At the DFT (r2SCAN) level, the (0001) surface of K3Sb (P63/mmc) shows an ionization potential (IP) of 2.38 eV. Measurements on K3Sb (phase not stated) find an ionisation energy of 2.6 eV (film, photoelectric threshold energy, photoemission threshold).